DFT results

Compound & Space group & Functional & Result \\
\hline
Y₂Au₅F₂₁ & P2/c & r²SCAN & density of states effective mass for electrons 6.2 m0; conduction band effective density of states Nc at 300 K 3.8e+20 cm^-3; energy separation to the next conduction band 0.00 eV; hole effective mass mp* 28 m0; valence-band density-of-states effective mass 20 m0; valence band effective density of states Nv at 300 K 2.2e+21 cm^-3 \\
Ra₂MnMoO₆ & Fm3̄m & r2SCAN+U & density of states effective mass for electrons 3.4 m0; conduction band effective density of states Nc at 300 K 1.6e+20 cm^-3; splitting between the lowest CB and the next like-spin CB 0.26 eV; hole effective mass mp* 6.3 m0; valence-band density-of-states effective mass 11 m0; valence band effective density of states Nv at 300 K 9.7e+20 cm^-3 \\
FrMnMo2O8 & C2/m & r2SCAN+U & density of states effective mass for electrons 11 m0; conduction band effective density of states Nc at 300 K 9.6e+20 cm^-3; splitting between the lowest CB and the next like-spin CB 1.42 eV; hole effective mass mp* 17 m0; valence-band density-of-states effective mass 8.5 m0; valence band effective density of states Nv at 300 K 6.2e+20 cm^-3 \\
Fr₂TiTe₃O₁₂ & R3̄m & r²SCAN & density of states effective mass for electrons 0.51 m0; conduction band effective density of states Nc at 300 K 9.1e+18 cm^-3; energy separation to the next conduction band 1.71 eV; hole effective mass mp* 2.9 m0; valence-band density-of-states effective mass 7.8 m0; valence band effective density of states Nv at 300 K 5.4e+20 cm^-3 \\
MgTiNi₂Sb₂ & I4̄2d & r²SCAN & density of states effective mass for electrons 2.2 m0; conduction band effective density of states Nc at 300 K 8.2e+19 cm^-3; energy separation to the next conduction band 0.00 eV; hole effective mass mp* 0.85 m0; valence-band density-of-states effective mass 0.88 m0; valence band effective density of states Nv at 300 K 2.1e+19 cm^-3 \\
La₆AmO₁₂ & R3̄ & r²SCAN & density of states effective mass for electrons 20 m0; conduction band effective density of states Nc at 300 K 2.3e+21 cm^-3; splitting between the lowest CB and the next like-spin CB 1.08 eV; valence-band density-of-states effective mass 23 m0; valence band effective density of states Nv at 300 K 2.8e+21 cm^-3; VB1–VB2 splitting in the spin channel of the VBM 0.00 eV \\
Cs₂PuS₃ & P2₁/m & r2SCAN+rVV10 & density of states effective mass for electrons 14 m0; conduction band effective density of states Nc at 300 K 1.4e+21 cm^-3; splitting between the lowest CB and the next like-spin CB 0.00 eV; E_CBM(opposite spin) − E_CBM 1.28 eV; hole effective mass mp* 1.6 m0; valence-band density-of-states effective mass 1.7 m0 \\
Co₃NbO₈ & P1 & r2SCAN+U & density of states effective mass for electrons 6.9 m0; conduction band effective density of states Nc at 300 K 4.5e+20 cm^-3; splitting between the lowest CB and the next like-spin CB 0.05 eV; E_CBM(opposite spin) − E_CBM 0.03 eV; hole effective mass mp* 6.0 m0; valence-band density-of-states effective mass 7.8 m0 \\